Formula & Symmetry & Theory & Result \\
\hline
Co1 Ni3 Ta2 & No. 166 & DFT (r2SCAN) & volume 12.5 Å³/atom \\
Be4 Mg1 S2 Se3 & No. 44 & DFT (r2SCAN) & density 3.411 g/cm³; mean distance to the nearest neighbour 2.223 Å; lattice constant a 3.644 Å; lattice constant b 3.646 Å; lattice constant c 26.48 Å; mean distance from the Mg site to its 4 nearest neighbours 2.508 Å \\